AuBrCs4I2 [P2/m] was studied in r2SCAN+rVV10, where its n(Br 4p) per atom summed over filled states equals 5.8 and its barycentre of the filled part of the Br 4p band referenced to the valence band edge Ev equals -1.34 eV.

Ca2O6ScTa [P21/m] was studied in r2SCAN meta-GGA, where its cohesive energy with SOC equals 6.75 eV atom⁻¹.

Within r2SCAN meta-GGA, Ru2Zr3 [P4/mmm] (remark: metallic, and in good metals electrons carry most of the heat) is found to have a Pugh's ratio B/G of 2.08, a longitudinal elastic wave velocity (vl) of 5.49 km/s, a vt of 2.97 km/s, an average sound speed v_avg of 3.31 km/s, a Debye temp. of 373 K and an amorphous limit of the lattice thermal conductivity of 0.91 W m-1 K-1.

Ti8C3N4 [C2/m] was studied in r2SCAN meta-GGA, where its width of the energy range where the principal components of Re ε differ in sign equals 0.00 eV and its average interband dielectric loss factor ε″ over the 800–2500 nm band equals 34.

Within r2SCAN+rVV10 shifted to the HSE06 gap, As2BaCaMg [Cmc21] is found to have a calculated absorption onset relative to the band gap of 0.69 eV, a direct absorption onset at α = 10 μm⁻¹ of 2.42 eV, a direct contribution to the absorption coefficient at 589 nm of 1.9 per μm and an ideal solar cell efficiency for a 0.5 μm thick absorber with direct absorption only of 18.1 %.

NiGa [P6/mmm] was studied in r2SCAN meta-GGA, where its ⟨q_Bader⟩(Ni) equals -0.36 e and its ⟨q_Bader⟩(Ga) equals 0.36 e.

Within r2SCAN meta-GGA, Ba2Cu5S6Y [C2/m] is found to have a volume of 20 Å^3/atom.

Within r2SCAN meta-GGA, the 121Sb Mössbauer spectrum of Ba4LiO12Sb3 [Im-3m] is found to have a Sb Mössbauer isomer shift with respect to InSb of 7.10 mm/s, a Sb quadrupole interaction eQV_zz of 13.31 mm/s, an electric field gradient (EFG) Vzz at antimony nuclei of -30.4 ×10²¹ V/m² and an electric field gradient asymmetry η at the antimony nucleus of 0.00.